Calculated properties

Task: estimate the DD-PBE0 on HSE06 geometries result for the Li-Hf pair (Li_Al–Hf_Al) in wurtzite aluminum nitride (charge state +1, S = 1, approximately Cs symmetry).
Answer: net spin on all the Al atoms 0.01 electrons, net spin on all the Hf atoms 0.00 electrons, net spin on all the Li atoms 0.09 electrons and net spin on all the N atoms 1.90 electrons

Task: estimate the r2SCAN on HSE06 geometries result for the Cu-La pair (Cuᵢ–La_Al) in alpha-alumina [R3̄c, No. 167] (defect charge 0, electron spin 1/2, point symmetry ~C1) (remark: this charge is never the stable one).
Answer: net spin on all the Al atoms 0.21 electrons, net spin on all the Cu atoms 0.27 electrons, net spin on all the La atoms 0.10 electrons and net spin on all the O atoms 0.41 electrons

Q: What does PBEsol on HSE06 geometries give for the H-Al pair (Hᵢ–Al_Si) in zircon-type ZrSiO₄ (defect charge -1, electron spin 1/2, point symmetry ~C1) (remark: this charge is never the stable one)?
A: The net spin on all the Al atoms is 0.00 electrons, the net spin on all the H atoms is 0.01 electrons, the net spin on all the O atoms is 0.20 electrons, the net spin on all the Si atoms is 0.03 electrons and the net spin on all the Zr atoms is 0.76 electrons.